{"formula": "IrCoNi2Si4", "sg": "Pm", "xc": "PET-OMat-S (machine-learned potential)", "B_0 [GPa]": 177}
{"formula": "CrTaC₂", "sg": "P4/mmm, no. 123", "xc": "PBE", "volume [Å³/atom]": 10.3}
{"formula": "GeSi₂", "sg": "Cm, no. 8", "case": "uniaxial [001] strain of -0.75%", "xc": "GFN1-xTB (tight binding)", "remark": "doubtful", "conduction-band effective mass [m0]": 0.31}
{"formula": "Mo₅HfCN₅", "sg": "P3m1, no. 156", "xc": "LDA", "DOS within ~0.4 eV of E_F [states/eV per atom]": 0.414}